Computed values

Within ωB97M-V/SMD//B3LYP-D4 with no outer waters and a literature proton hydration energy, the dissociation of [Ru(C3H4N2)2(H2O)4]³⁺ into [Ru(C3H4N2)2(OH)(H2O)3]²⁺ and H⁺ in water (ligand, in any protonation state: imidazole) (remark: this method missed its lab check; the method's mean absolute error on like measurements is 4.1 log units) is found to have an acidity constant pK_a at 25 °C of -5.8 and a ΔG°_rxn(25 °C) of -33.2 kJ mol⁻¹.
Al(N,N'-diisopropylacetamidinate)(CH3)2* → Al(CH3)2* + N,N'-diisopropylacetamidinate* on Al-terminated NiAl(100) (iPr-amd: N,N'-diisopropylacetamidinate) was studied in harmonic transition-state theory on rev-vdW-DF2 (remark: this method missed its lab check on barriers), where its lg(k_fwd/s⁻¹) at 200 °C equals 7.4, its lg(k_fwd/s⁻¹) at 300 °C equals 8.5, its lg(k_fwd/s⁻¹) at 400 °C equals 9.2, its log₁₀(k_−1/s⁻¹), reverse step, per site with θ = 1 for each reacting adsorbate, T = 300 °C equals 2.2 and its log10 of the reaction probability per incident gas molecule at 300 °C equals 0.0.
boundary diffusion of Co in hcp Ru along the (11-23)[1-100] symmetric tilt boundary was studied in RPBE (remark: the same calculation in r2SCAN missed its lab check), where its activation energy for migration of the Co–vacancy pair on Ru sites along [1-100] equals 1.07 eV, its activation energy for migration of the Co–vacancy pair on Ru sites along [11-2-2] equals 1.07 eV and its Em^[1-100] (Co interstitial/interstitialcy) equals 0.54 eV.
the gas-phase ion-pair formation e⁻ + CrO2(OH)(OiPr) → CrO2(OiPr)⁺ (rearranged) + OH⁻ + e⁻ was studied in r2SCAN-D4//ωB97X-D3(BJ) (remark: not checked against measurements), where its thermochemical onset at 0 K equals 10.21 eV.
A phosphorus–tin defect pair (P_In–Sn_In) in zinc-blende indium phosphide (q = +1) was studied in r²SCAN (remark: such values missed their lab check, which had only other elements; one k-point can split like atoms by about 0.3 eV), where its average change in phosphorus 2p binding energy from its perfect-crystal value for 2 atoms 4.0 Å from the defect center (initial-state approximation) equals 0.53 eV, its average change in indium 3d binding energy from its perfect-crystal value for 2 atoms 4.7 Å from the defect center (initial-state approximation) equals 0.16 eV, its initial-state ΔBE(In 3d) vs. defect-free crystal (single atom at r = 5.2 Å from defect center) equals 0.16 eV, its initial-state ΔBE(P 2p) vs. defect-free crystal (single atom at r = 5.3 Å from defect center) equals 0.12 eV, its initial-state ΔBE(P 2p) vs. defect-free crystal (single atom at r = 5.5 Å from defect center) equals 0.48 eV and its average change in phosphorus 2p binding energy from its perfect-crystal value for 2 atoms 5.8 Å from the defect center (initial-state approximation) equals 0.12 eV.
Within HISS, O-site N near the a-Al2O3/a-InGa3Zn2O8 interface (1.2 Å deep in the a-Al2O3 layer measured from interface 1, bonded to 2 Al and 1 Ga) (remark: one site in one model; includes a wider rearrangement of the stack; not converged with the cell's size; the same calculation in HSE06 missed its lab check) is found to have an effective correlation energy U for defect charge q = +2 of 0.29 eV.
A surface O atom (bonded to 3 Zn, and to Al of the adsorbate; 0.1 Å above the adsorbate-free surface's top heavy atom; O-Zn 1.94 to 2.08 Å, O-adsorbate Al 1.88 Å) beside the adsorbed product of the step AlMe2(OiPr) → AlMe(OiPr)* + Me* on bare (10-10) facet of hexagonal wurtzite ZnO (coverage 0.75 × 10¹⁴ cm⁻²) was studied in r2SCAN on r2SCAN+rVV10 geometries (remark: the product may have lower forms), where its Bader charge on O in the ground state equals -1.41 e and its QTAIM charge of O in the presence of the core hole, including the hole's charge equals -0.87 e.
Interstitial iodine diffusion in trigonal Ni2Al3 in P-3m1, #164 (at the energy minimum I displaces one Al atom and sits on its lattice site) was studied in PBEsol on rescaled r2SCAN geometries (remark: not checked against measurements; the lowest interstitial has a host atom off its site, which may take a high barrier to reach; in the undisturbed crystal it would dissolve less, bind to vacancies much more strongly and perhaps move faster; reaching this path from the most stable site may cost more), where its diffusion barrier along [001] without ZPE correction equals 1.24 eV and its migration energy Em along [001] including r2SCAN ZPE equals 1.23 eV.
Within GGA-PBEsol, anti-site disordering in cubic purple plague (AuAl2) in Fm-3m, #225 (long-range atomic order 0.00, ordered limit 1, random limit 0) (remark: the lattice partly rebuilt itself on relaxing; a cell changed shape, which a film might not allow; not fully relaxed) is found to have a typical dNN(Au–Au) of 2.87 Å, a typical separation of Au from its nearest Al neighbour of 2.54 Å and a typical dNN(Al–Al) of 2.70 Å.
gaseous ZnEt(tBu) (name: (tert-butyl)(ethyl)zinc) was studied in G0W0@ωB97X-D3(BJ)//ωB97X-D3(BJ) (remark: not checked against measurements), where its EB of occupied level 2 (numbered from the HOMO, degenerate levels grouped) equals 10.3 eV, its EB of occupied level 3 (numbered from the HOMO, degenerate levels grouped) equals 11.5 eV, its EB of occupied level 4 (numbered from the HOMO, degenerate levels grouped) equals 12.2 eV, its EB of occupied level 5 (numbered from the HOMO, degenerate levels grouped) equals 12.6 eV, its EB of occupied level 6 (numbered from the HOMO, degenerate levels grouped) equals 13.0 eV and its EB of occupied level 7 (numbered from the HOMO, degenerate levels grouped) equals 13.4 eV.
MoO2I2 on I-precovered Mo(110) (5.3 I/nm²) (supercell area of 1.12 nm²) was studied in rev-vdW-DF2 (remark: the layer rearranges into a higher form than its reference, and a lower one may exist), where its nearest-neighbour distance from adsorbate Mo to surface Mo equals 2.46 Å, its minimum bond length from adsorbed-species iodine to surface molybdenum equals 2.90 Å, its minimum bond length from adsorbed-species oxygen to surface molybdenum equals 2.02 Å, its longest Mo–I bond in the adsorbed species equals 2.79 Å and its longest Mo–O bond in the adsorbed species equals 2.21 Å.
cation-anion co-doped m-Hf0.5Zr0.5O2 (P21/c), La on 3.12% of cation sites, H on 1.56% of anion sites (fully relaxed Zr16Hf15LaO63H supercell, one special quasi-random structure) was studied in LDA (remark: not checked against measurements), where its energy referenced to the polar Pca21 structure equals -29.3 meV per formula unit.
Within GGA-PBEsol, a sulfur–vacancy defect pair (S_O–V_O) in alpha-beryllium oxide (lowest-energy structure on the migration pathway) (remark: a rival form or path lies close; not checked against measurements) is found to have a lowest principal value of the elastic dipole tensor for q = +2, EF = E_VBM (positive = expansive) of 19.1 eV, an intermediate principal double-force moment of the defect (elastic dipole, positive = expansive), charge +2, Fermi level at the top of the valence band of 20.9 eV and a largest eigenvalue of the defect force-dipole tensor at charge +2, with the Fermi level at the valence band edge (positive when the defect expands the lattice) of 30.5 eV.
One triplet O2 molecule in glassy Zr2Al2O7 (static structure, most stable location in one simulation box, center-to-nearest-atom distance in undisturbed glass: 2.56 Å, shortest contact: O···Al 2.24 Å) was studied in r2SCAN+rVV10 (remark: a learned potential made the glass; the search can miss sites where the gas takes an electron or reacts), where its atoms-in-molecules (AIM) net molecular charge equals -0.23 e, its spin moment on the molecule normalized to the free-molecule value equals 0.89, its molecular bond length equals 1.233 Å, its maximum atomic displacement of the glass equals 0.13 Å and its glass deformation energy E_def equals 0.19 eV.
Within HSE06 + one-dimensional multiphonon theory, carbon substituting for oxygen in orthorhombic hafnia (HfO2) in Pca21, #29 (at the O site with 4 Hf neighbors (average distance 2.18 Å), spin moment 0 μB in the +6 charge state and 1 μB in the +5 charge state, with the +6 charge state in a metastable structure) (remark: it has rearranged away from the named sites; one charge is never the lowest (negative U); an unsure charge correction; a lower structure may be missing; the repulsion is overstated; such values missed their lab check badly, and real capture can be far faster) is found to have a direct MPE hole capture cross section at 300 K (initial charge +5) of 1.7e-22 cm², a direct MPE hole capture cross section at 450 K (initial charge +5) of 2e-21 cm², a hole trapping coefficient at 300 K via direct multiphonon emission, trap charge state +5 prior to capture of 1.1e-15 cm³/s and an activation energy of the hole capture cross section near 300 K for charge state +5 of 0.17 eV.
Within PBEsol ΔSCF on r2SCAN geometries, an O atom (bonded to 2 Zr at 2.13 to 2.23 Å and 2 Hf at 2.16 to 2.23 Å; 2.8 Å from the defect's centre; 4.1 Å into the orthorhombic Hf0.5Zr0.5O2 from the electrode's outer plane that the polarization points towards) at interstitial F (2.5 Å into the orthorhombic Hf0.5Zr0.5O2 from the electrode's outer plane that the polarization points towards) in a stack of orthorhombic Hf0.5Zr0.5O2 film between (001)-oriented tungsten electrodes, with 6.0 extra oxygen atoms per square nanometer (remark: atoms' shifts narrowly missed their lab check; one small model of the interface; the stack has a lower, rebuilt form; includes a wider rearrangement of the stack; the shift's zero is unsure by a few tenths of an eV) is found to have an O 1s core-level shift vs. the average line 3–5.5 Å from the metal in pristine orthorhombic Hf0.5Zr0.5O2 of 0.22 eV, an initial-state part of the O 1s shift (relative to the mean line 3 to 5.5 Å from the metal in the orthorhombic Hf0.5Zr0.5O2 without the defect) of 0.13 eV and a final-state (screening) part of the O 1s shift (relative to the mean line 3 to 5.5 Å from the metal in the orthorhombic Hf0.5Zr0.5O2 without the defect) of 0.09 eV.